an extra F atom in amorphous Ta75Si25 (in one cell, at the most stable site, with nearby atoms Ta 2.09, Ta 2.17, Ta 2.21, Ta 2.22 Å away, without zero-point energy) was studied in DFT-r2SCAN (remark: not checked against measurements; a learned potential made the glass), where its solution energy E_s per dissolved atom at the energetically preferred site, from F₂ gas equals -2.34 eV.

Within rev-vdW-DF2, Ru(acac)2(CO)2 adsorbed on Ru(10-11) (acac: acetylacetonate) (remark: this method missed its lab check on binding energies) is found to have an adsorption free energy in the harmonic approximation at 200 °C and 10 Pa of -2.96 eV, an adsorption free energy in the harmonic approximation at 300 °C and 10 Pa of -2.58 eV and an adsorption free energy in the harmonic approximation at 400 °C and 10 Pa of -2.21 eV.

An O atom (bonded to 2 In and 2 Ga; to 1 In and 2 Ga without the defect; 2.38 Å from the defect) at interstitial H (charge -1; as H on metal; nearest metals Ga at 1.6 Å, In at 2.1 Å, Ga at 2.8 Å, Ga at 2.8 Å and Ga at 2.8 Å) in In-Ga-O in the amorphous phase (In:Ga at. ratio 1:2) was studied in DFT-r2SCAN (remark: not checked against measurements; a learned potential made the glass; usually not the lowest form at this charge; without the cell's charged background, about 0.2 eV higher per unit of positive charge; with the core hole its sign may differ), where its initial-state chemical shift of the O 1s binding energy from its mean in the defect-free film equals 0.16 eV and its O 1s BE shift (initial state only, same atom, defective minus pristine) equals -0.41 eV.

Within PBEsol on HSE06 geometries, Na on Al's site in α-Al2O3 (R-3c) (charge 0, spin 1, about C1 symmetry, nucleus: O with 4 Al at 1.84 to 2.05 Å, 2.77 Å from the atom with the most spin) is found to have an isotropic part of the ¹⁷O hyperfine tensor of -1.21 MHz, a ¹⁷O anisotropic hfi parameter (A∥ − a)/2 of -2.25 MHz, a ¹⁷O quadrupole coupling constant of 1.48 MHz and an atomic spin population (Voronoi partitioning) of 0.030 electrons.

An O atom (neighbours Ga at 1.84 Å (which has 4 O), Ga at 1.95 Å (3 O), Zn at 2.03 Å (4 O), Zn at 2.38 Å (5 O); 3.26 Å from the defect) at an O vacancy (charge 0; the missing O was bonded to 2 Ga and 1 Zn; nearest metals Ga at 1.5 Å, Ga at 1.5 Å, Zn at 2.3 Å, Ga at 2.9 Å and Ga at 3.3 Å) in amorphous Ga-Zn oxide (Ga:Zn = 2:1) was studied in HSE06 on r2SCAN geometries (remark: such values missed their lab check; a learned potential made the glass), where its ¹⁷O quadrupole coupling C_Q (eQV_zz/h) equals -3.87 MHz and its quadrupole asymmetry parameter η equals 0.78.

Within optB88-vdW//rev-vdW-DF2, the reaction N2H4* → 2 NH2* on Mo(321) precovered with 6.3 I per nm² (1.11 nm² cell) (remark: not checked against measurements) is found to have a reaction energy with each species adsorbed separately of -2.66 eV.

Within r2SCAN on r2SCAN+rVV10 geometries, the reaction Si-N + H2 → Si-H + H-N of one molecule with one Si-N bond in hydrogenated amorphous silicon carbonitride (a-SiCN:H, 21 at.% H, Si₄₆N₃₂C₂₆H₂₈ cell) (a single 1.74 Å bond taken as typical, Si under attack has 2 Si–N and 2 Si–C bonds, leaving N bridges 3 Si with angles of 90° and 129° to the attacked bond) (remark: not checked against measurements; the glass is a bond-switching model; this glass's gap and easiest reactions may be those of defects) is found to have an initial-state energy (molecule next to the bond) referenced to the free gas and the bare glass of 1.66 eV.

An Au-for-Al substitution (Au_Al) in wurtzite aluminium nitride (charge 0, spin 1, about C1 symmetry, nucleus: Al with 4 N at 1.87 to 1.90 Å, 3.14 Å from the atom with the most spin) was studied in DFT-HSE06 (remark: the isotropic part lacks core polarization), where its a_iso(²⁷Al) equals -6.25 MHz and its axial part b of the aluminum-27 hyperfine interaction (A∥ = A_iso + 2b) equals 0.31 MHz.

Within r2SCAN+rVV10, polar o-HfO₂ with 6.25% of the cations replaced by Sn (epitaxial constraint: polar phase (111), biaxial strain +2%, orientation of lowest energy for this phase, 1 SQS, Hf₃₀Sn₂O₆₄) is found to have an effective coordination number around Sn of 6.1, an average bond length l_av of Sn of 2.098 Å, an effective coordination number around Hf of 6.6, an average bond length l_av of Hf of 2.138 Å, an effective coordination number around O of 3.3 and an average bond length l_av of O of 2.136 Å.

Within DFT-HSE06, an Ir interstitial (Irᵢ) in 4H-carborundum (#186) (4H polytype, charge +2, spin 1/2, about Cs symmetry, nucleus: Ir with 6 C at 2.17 to 2.36 Å and 5 Si at 2.18 to 2.63 Å, part of the defect and with the most spin) (remark: this charge is never the stable one; sensitive to the k-mesh) is found to have an atomic spin population (Voronoi partitioning) of 0.467 electrons, a s contribution to the site's PAW-sphere spin magnetisation of 0.036 electrons, a net p-electron spin within the atom's projector augmented-wave sphere of 0.002 electrons and a d contribution to the site's PAW-sphere spin magnetisation of 0.470 electrons.

Br transfer to the surface (WBr₅* → WBr₄* + Br*) on the Si-terminated (112) slab of tetragonal WSi₂ with a preadsorbed Cl layer of 6.4 atoms nm⁻² (1.24 nm² surface supercell) was studied in harmonic transition-state theory on optB88-vdW//rev-vdW-DF2 (remark: the same calculation in rev-vdW-DF2 missed its lab check on clean surfaces' barriers; the layer has a lower arrangement that the search missed; the surface itself rearranges; the layer rearranges into a higher form than its reference, and a lower one may exist; may include a further rebuilding of the surface; any barrier to entering the layer is left out; may be too fast, as any rise to the separated fragments isn't counted), where its common logarithm of the reaction probability per surface collision from the gas phase at 300 °C, layer blocking not included equals -0.2.

Within G0W0@ωB97X-D3(BJ)//ωB97X-D3(BJ), gaseous NbF4(NHMe) (name: tetrafluoro(methylamido)niobium) (remark: not checked against measurements) is found to have a binding energy of occupied level 13 counted down from the HOMO, degenerate levels counted once of 22.6 eV, a binding energy of occupied level 14 counted down from the HOMO, degenerate levels counted once of 27.9 eV, a binding energy of occupied level 15 counted down from the HOMO, degenerate levels counted once of 35.5 eV and a binding energy of occupied level 16 counted down from the HOMO, degenerate levels counted once of 36.4 eV.

the reaction Rh(MeCp)(chd)* → Rh(chd)* + (MeCp)* on Rh(211) precovered with 1.7 (MeCp) per nm² (1.78 nm² cell, chd: 1,3-cyclohexadiene) was studied in harmonic transition-state theory on RPBE//rev-vdW-DF2 (remark: the layer has a lower arrangement that the search missed; the barrier may be far too high, as the top wasn't joined to the reactant; no saddle, as the path falls straight to the products; may be too fast, as any rise to the separated fragments isn't counted), where its common logarithm of the reaction probability per surface collision from the gas phase at 300 °C, layer blocking not included equals -20.4.

the gas-phase ion-pair formation e⁻ + YCl2(NHtBu) → YCl(NHtBu)⁺ (rearranged) + Cl⁻ + e⁻ was studied in B2GP-PLYP-D3(BJ)//ωB97X-D3(BJ) (remark: not checked against measurements), where its 0 K thermochemical threshold energy equals 7.41 eV.

Within DFT-PBEsol, the band of the Si-O stretch of OH bonded to Si (mixed with the motion of the slab's own bonds; the higher in wavenumber of 2 such; one mode per cell) at the reacting site after the step Ge-O-H* + HfCl4 → Ge-O-HfCl3* + HCl (earlier: GeCl4 binds at O-H and loses Cl as HCl, then H2O replaces the grafted group's Cl with OH, releasing HCl (three times)) on (101) surface of α-cristobalite SiO₂ with 4.9 Q³ silanols/nm² (1.6 nm² supercell) (remark: the product may have lower forms) is found to have a mean internuclear distance r of the bonds taking part in the stretch of 1.620 Å.

Within DFT-HSE06, an O atom (bonded to 3 Al at 1.77 to 1.80 Å; 2.3 Å from the defect's centre; 2.7 Å into the amorphous Al2O3 from the interface) at an O vacancy (charge 0; 1.7 Å into the amorphous Al2O3 from the interface) in a stack of overlayer of Al₂O₃ on (001)-oriented In₀.₅Ga₀.₅As terminated by cations (remark: one small model of the interface; the alloy is an ordered stand-in; includes a wider rearrangement of the stack; its carriers may lie in a trap of the stack's own) is found to have an O IAO charge (ground state) of -0.90 e.